DFT results

According to r2SCAN+SOC, Bi replacing Ge in La3Al4Ge2 (C2/m) (substituted fraction x = 1/6) has a substitution energy of 0.95 eV.

At the hybrid DFT (HSE06) level, C replacing S (site 2 of 2) in Y6As2PS3 (P-1) (substituted fraction x = 1/9) shows a substitution energy of 3.37 eV.